Calculated properties

| formula | case | method | remark | calculated harmonic O-H stretch frequency [cm^-1] | r(O–H) [Å] | Q_B(H) [e] |
|---|---|---|---|---|---|---|
| H interstitial in 3:1:2 (In:Sn:Zn) amorphous In-Sn-Zn oxide | charge state -1, H forms a hydroxyl on an O with two Zn neighbours (2.09, 2.09 Å) and one In (2.10 Å), nearest other O 1.49 Å from H | DFT (r2SCAN) | a learned potential made the glass; this method's wavenumbers just missed their lab check | 2275 | 1.042 | 0.62 |
| hydrogen interstitial (H_i) in amorphous In-Zn oxide with In:Zn = 1:3 | q = -1, hydroxyl site: O coordinated by In (2.25 Å), In (2.27 Å), In (2.34 Å), next O 1.82 Å away from H | DFT (r2SCAN) | a learned potential made the glass; this method's wavenumbers just missed their lab check | 3165 | 0.994 | 0.61 |
| H interstitial in 2:1:3 (In:Ga:Zn) amorphous In-Ga-Zn oxide | q = -1, O–H group with O–Zn = 2.07 Å, O–In = 2.18, 2.38 Å, H···O = 2.18 Å to the next O | DFT (r2SCAN) | a learned potential made the glass; this method's wavenumbers just missed their lab check | 3604 | 0.972 | 0.56 |
| H interstitial in amorphous InGaZnO₄ | q = +1, O–H configuration, O bonds to Ga/Zn/Ga of 2.02/2.02/2.08 Å, second-shortest H–O distance 2.23 Å | DFT (r2SCAN) | a learned potential made the glass; this method's wavenumbers just missed their lab check | 3677 | 0.970 | 0.61 |
| hydrogen interstitial (H_i) in amorphous Ga-Zn oxide with Ga:Zn = 5:1 | charge state +1, H forms a hydroxyl on an O with two Ga neighbours (1.89, 1.92 Å), nearest other O 2.17 Å from H | DFT (r2SCAN) | a learned potential made the glass; this method's wavenumbers just missed their lab check | 3634 | 0.972 | 0.62 |
| hydrogen interstitial (H_i) in amorphous In-Ga oxide with In:Ga = 2:1 | q = -1, hydroxyl site: O coordinated by In (2.09 Å), In (2.32 Å), In (2.39 Å), next O 2.37 Å away from H | DFT (r2SCAN) | a learned potential made the glass; this method's wavenumbers just missed their lab check | 3183 | 0.986 | 0.46 |
| H interstitial in 2:3:1 (In:Ga:Zn) amorphous In-Ga-Zn oxide | defect charge -1, hydroxyl bridging Zn and In via its O, with bonds of 1.98 and 2.12 Å respectively, H to next O 1.78 Å | DFT (r2SCAN) | a learned potential made the glass; this method's wavenumbers just missed their lab check | 3348 | 0.984 | 0.60 |
| interstitial H in amorphous In-Ga-Zn oxide (In:Ga:Zn = 1:4:1) | charge -1, as a hydroxyl whose O is bonded to In at 2.25 Å, In at 2.32 Å, In at 2.42 Å, with the next O 1.8 Å from H | DFT (r2SCAN) | a learned potential made the glass; this method's wavenumbers just missed their lab check | 3357 | 0.984 | 0.60 |
| H interstitial in 2:1:1 (In:Ga:Zn) amorphous In-Ga-Zn oxide | q = +1, O–H configuration, O bonds to Zn/In/Zn of 1.99/2.10/2.32 Å, second-shortest H–O distance 1.65 Å | DFT (r2SCAN) | a learned potential made the glass; this method's wavenumbers just missed their lab check | 3051 | 0.997 | 0.61 |
| hydrogen interstitial (H_i) in amorphous Ga-Zn oxide with Ga:Zn = 1:2 | defect charge +1, hydroxyl bridging Ga and Zn via its O, with bonds of 1.88 and 1.99 Å respectively, H to next O 1.73 Å | DFT (r2SCAN) | a learned potential made the glass; this method's wavenumbers just missed their lab check | 3245 | 0.989 | 0.62 |
| hydrogen interstitial (H_i) in amorphous Ga-Zn oxide with Ga:Zn = 2:1 | charge state -1, H forms a hydroxyl on an O with two Ga neighbours (1.87, 2.03 Å), nearest other O 2.38 Å from H | DFT (r2SCAN) | a learned potential made the glass; this method's wavenumbers just missed their lab check | 3647 | 0.971 | 0.60 |
| H interstitial in 4:2:3 (In:Ga:Zn) amorphous In-Ga-Zn oxide | q = +1, O–H configuration, O bonds to Zn/In/Zn of 2.02/2.21/2.26 Å, second-shortest H–O distance 2.37 Å | DFT (r2SCAN) | a learned potential made the glass; this method's wavenumbers just missed their lab check | 3670 | 0.970 | 0.60 |
| H interstitial in 5:1:6 (In:Ga:Zn) amorphous In-Ga-Zn oxide | charge -1, as a hydroxyl whose O is bonded to Ga at 1.84 Å, with the next O 1.58 Å from H | DFT (r2SCAN) | a learned potential made the glass; this method's wavenumbers just missed their lab check | 2785 | 1.010 | 0.62 |
| H interstitial in 2:1:2 (In:Ga:Zn) amorphous In-Ga-Zn oxide | q = +1, O–H group with O–Zn = 2.07 Å, O–In = 2.13, 2.19 Å, H···O = 1.61 Å to the next O | DFT (r2SCAN) | a learned potential made the glass; this method's wavenumbers just missed their lab check | 3039 | 0.998 | 0.61 |
| hydrogen interstitial (H_i) in amorphous In-Zn oxide with In:Zn = 1:5 | q = -1, hydroxyl site: O coordinated by Zn (1.96 Å), Zn (2.00 Å), Zn (2.21 Å), next O 1.85 Å away from H | DFT (r2SCAN) | a learned potential made the glass; this method's wavenumbers just missed their lab check | 3479 | 0.976 | 0.58 |
| interstitial H in amorphous In-Zn oxide (In:Zn = 1:1) | charge -1, as a hydroxyl whose O is bonded to Zn at 2.05 Å, Zn at 2.05 Å, with the next O 1.84 Å from H | DFT (r2SCAN) | a learned potential made the glass; this method's wavenumbers just missed their lab check | 3499 | 0.974 | 0.57 |
| hydrogen interstitial (H_i) in amorphous In-Zn oxide with In:Zn = 5:1 | q = -1, hydroxyl site: O coordinated by In (2.17 Å), In (2.17 Å), In (2.18 Å), next O 1.34 Å away from H | DFT (r2SCAN) | a learned potential made the glass; this method's wavenumbers just missed their lab check | 2147 | 1.048 | 0.65 |
| hydrogen interstitial (H_i) in amorphous In-Ga oxide with In:Ga = 3:1 | q = -1, hydroxyl site: O coordinated by In (2.18 Å), In (2.23 Å), In (2.30 Å), next O 1.68 Å away from H | DFT (r2SCAN) | a learned potential made the glass; this method's wavenumbers just missed their lab check | 3110 | 0.994 | 0.61 |
| H interstitial in 3:1:2 (In:Ga:Zn) amorphous In-Ga-Zn oxide | q = -1, O–H group with O–Zn = 2.05 Å, O–In = 2.39, 2.64 Å, H···O = 1.9 Å to the next O | DFT (r2SCAN) | a learned potential made the glass; this method's wavenumbers just missed their lab check | 3478 | 0.977 | 0.55 |
| H interstitial in 10:1:1 (In:Ga:Zn) amorphous In-Ga-Zn oxide | defect charge -1, hydroxyl bridging Ga and In via its O, with bonds of 2.00 and 2.17 Å respectively, H to next O 2.33 Å | DFT (r2SCAN) | a learned potential made the glass; this method's wavenumbers just missed their lab check | 3664 | 0.970 | 0.58 |
| H interstitial in 1:3:6 (In:Ga:Zn) amorphous In-Ga-Zn oxide | q = -1, hydroxyl, d(O–Zn) = 1.94 Å, d(O–In) = 2.19 Å, d(O–Ga) = 2.32 Å, d(H···O) = 1.68 Å to the next O | DFT (r2SCAN) | a learned potential made the glass; this method's wavenumbers just missed their lab check | 3217 | 0.988 | 0.62 |
| hydrogen interstitial (H_i) in amorphous Ga-Zn oxide with Ga:Zn = 1:5 | q = +1, hydroxyl site: O coordinated by Zn (1.94 Å), Zn (2.01 Å), Zn (2.10 Å), next O 1.67 Å away from H | DFT (r2SCAN) | a learned potential made the glass; this method's wavenumbers just missed their lab check | 3119 | 0.994 | 0.63 |
| H interstitial in 1:2:1 (In:Ga:Zn) amorphous In-Ga-Zn oxide | defect charge +1, hydroxyl bridging Ga and In via its O, with bonds of 1.89 and 2.23 Å respectively, H to next O 2.15 Å | DFT (r2SCAN) | a learned potential made the glass; this method's wavenumbers just missed their lab check | 3573 | 0.975 | 0.62 |
| hydrogen interstitial (H_i) in amorphous In-Ga oxide with In:Ga = 1:5 | charge state +1, H forms a hydroxyl on an O with two Ga neighbours (1.89, 1.89 Å), nearest other O 1.59 Å from H | DFT (r2SCAN) | a learned potential made the glass; this method's wavenumbers just missed their lab check | 2726 | 1.017 | 0.65 |
| hydrogen interstitial (H_i) in amorphous In-Zn oxide with In:Zn = 2:1 | q = +1, O–H group with O–Zn = 2.00 Å, O–In = 2.18, 2.26 Å, H···O = 1.54 Å to the next O | DFT (r2SCAN) | a learned potential made the glass; this method's wavenumbers just missed their lab check | 2784 | 1.011 | 0.62 |
| H interstitial in amorphous Ga₂O₃ | charge state -1, H forms a hydroxyl on an O with two Ga neighbours (1.89, 2.05 Å), nearest other O 1.76 Å from H | DFT (r2SCAN) | a learned potential made the glass; this method's wavenumbers just missed their lab check | 3293 | 0.985 | 0.59 |
| H interstitial in 1:1:2 (In:Ga:Zn) amorphous In-Ga-Zn oxide | q = -1, hydroxyl, d(O–Zn) = 1.95 Å, d(O–Ga) = 2.04 Å, d(O–In) = 2.62 Å, d(H···O) = 1.94 Å to the next O | DFT (r2SCAN) | a learned potential made the glass; this method's wavenumbers just missed their lab check | 3422 | 0.981 | 0.60 |
| H interstitial in 1:1:4 (In:Ga:Zn) amorphous In-Ga-Zn oxide | q = +1, hydroxyl site: O coordinated by Zn (2.00 Å), Zn (2.03 Å), Zn (2.08 Å), next O 1.64 Å away from H | DFT (r2SCAN) | a learned potential made the glass; this method's wavenumbers just missed their lab check | 2967 | 1.002 | 0.62 |
| H interstitial in 3:1:1 (In:Ga:Zn) amorphous In-Ga-Zn oxide | charge state +1, H forms a hydroxyl on an O with two Ga neighbours (1.93, 2.11 Å) and one In (2.62 Å), nearest other O 1.91 Å from H | DFT (r2SCAN) | a learned potential made the glass; this method's wavenumbers just missed their lab check | 3422 | 0.982 | 0.61 |
| interstitial H in amorphous In-Ga-Zn oxide (In:Ga:Zn = 1:3:2) | charge +1, as a hydroxyl whose O is bonded to Ga at 1.87 Å, In at 2.20 Å, with the next O 2.15 Å from H | DFT (r2SCAN) | a learned potential made the glass; this method's wavenumbers just missed their lab check | 3565 | 0.975 | 0.61 |
| H interstitial in 3:2:1 (In:Ga:Zn) amorphous In-Ga-Zn oxide | q = -1, O–H group with O–Zn = 2.20 Å, O–In = 2.24, 2.26 Å, H···O = 2.75 Å to the next O | DFT (r2SCAN) | a learned potential made the glass; this method's wavenumbers just missed their lab check | 3717 | 0.968 | 0.55 |
| hydrogen interstitial (H_i) in amorphous In-Ga oxide with In:Ga = 1:2 | charge state +1, H forms a hydroxyl on an O with two Ga neighbours (1.95, 2.06 Å) and one In (2.39 Å), nearest other O 2.21 Å from H | DFT (r2SCAN) | a learned potential made the glass; this method's wavenumbers just missed their lab check | 3638 | 0.973 | 0.60 |